platinum digermanide (PtGe<sub>2</sub>) (Pnnm, orthorhombic), zinc dissolved at low concentration
functional: DFT-r2SCAN
enthalpy of solution of Zn substituting for Pt: 0.62 eV
E<sub>sol</sub>(Zn_Pt) at the solubility limit: 0.88 eV
relaxation volume of Zn on the Pt site: 2.0 Å3
solute–vacancy binding energy of Zn substituting for Pt: 0.56 eV